{"compound": "Al6CoNi6Pt2Ru", "space_group": "Imm2", "method": "HSE", "volume per atom [Å³/atom]": 12.2}